{"compound": "SiSe2", "space_group": "P-3m1", "system": "+2.25% biaxial strain in the (0001) plane", "method": "TASK", "mean electron mass [m_e]": 0.36}
{"compound": "elpasolite Cs2AgBiCl6", "system": "-2.25% biaxial strain in (001), no Poisson relaxation", "method": "r2SCAN", "mean electron mass [m_e]": 0.38}
{"compound": "orthorhombic Ba3 S4 Sn1", "space_group": "Pmm2", "method": "GAM", "mean electron mass [m_e]": 0.76}
{"compound": "tetragonal O4 Rb3 Tc1", "space_group": "I-42m", "system": "-2% uniaxial deformation along [100]", "method": "HLE17", "mean electron mass [m_e]": 2.74}
{"compound": "high-temperature BaSiO3", "system": "6 GPa", "method": "r2SCAN", "mean electron mass [m_e]": 0.43}
{"compound": "rhombohedral Fe4 Hf3 Sn1", "space_group": "R-3m", "method": "HSE06", "mean electron mass [m_e]": 0.52}
{"compound": "orthorhombic Ge1 O6 Si2", "space_group": "C222", "system": "-0.8% equibiaxial strain in (001)", "method": "mBJ", "mean electron mass [m_e]": 0.66}
{"compound": "triclinic C5H12Cl2N4OZn", "space_group": "P-1", "method": "r2SCAN+D3(BJ)", "mean electron mass [m_e]": 3.26}
{"compound": "ScOF", "space_group": "Pmmn", "method": "rev-vdW-DF2", "remark": "doubtful", "mean electron mass [m_e]": 1.83}
{"compound": "Na3PSe4", "space_group": "Pmn21", "method": "r2SCAN", "mean electron mass [m_e]": 0.49}
{"compound": "monoclinic C5 Fe1 S5", "space_group": "C2/c", "method": "r2SCAN", "mean electron mass [m_e]": 3.13}
{"compound": "hexagonal S2 W1", "space_group": "P-6m2", "system": "+0.75% equibiaxial strain in (0001)", "method": "r2SCAN+D3(BJ)", "remark": "doubtful", "mean electron mass [m_e]": 0.43}
{"compound": "orthorhombic N", "space_group": "Immm", "system": "4.5 GPa", "method": "HSE06+D3", "mean electron mass [m_e]": 1.34}
{"compound": "rhombohedral ordered InAl0.5Ga0.5Se3", "space_group": "R3m", "system": "uniaxially strained by +1.5% along [11-20], zero transverse strain", "method": "r2SCAN+D3(BJ)", "mean electron mass [m_e]": 0.16}
{"compound": "monoclinic Ge1 O8 Ti2 Zr1", "space_group": "Cm", "method": "r2SCAN", "mean electron mass [m_e]": 1.20}
{"compound": "Cd2SnSe3S", "space_group": "Cm", "system": "+3.6% uniaxial strain along [001], other dimensions held", "method": "r2SCAN", "mean electron mass [m_e]": 0.20}
{"compound": "N2S3O", "space_group": "Cc", "method": "rev-vdW-DF2", "remark": "doubtful", "mean electron mass [m_e]": 7.24}
{"compound": "monoclinic ordered Hf0.5Zr0.5S1.5Se0.5", "space_group": "Pm", "method": "HSE06+D3(BJ)", "mean electron mass [m_e]": 0.56}
{"compound": "α-B2O3", "space_group": "P3121", "method": "LDA", "mean electron mass [m_e]": 1.54}
{"compound": "tetragonal LaVO4", "space_group": "I41/amd", "method": "TPSS", "mean electron mass [m_e]": 1.24}
{"compound": "Cs2HgSnS4", "space_group": "C2", "method": "HSE06", "mean electron mass [m_e]": 0.40}
{"compound": "tetragonal Au1 K3 Na2 O2 Te1", "space_group": "P-4m2", "method": "LDA", "mean electron mass [m_e]": 1.08}
{"compound": "tetragonal C1 Se2", "space_group": "P42/mnm", "method": "HSE06", "remark": "doubtful", "mean electron mass [m_e]": 0.96}
{"compound": "rhombohedral ordered Cd0.4Zn0.6S0.2Te0.8", "space_group": "R3m", "method": "r2SCAN", "mean electron mass [m_e]": 0.13}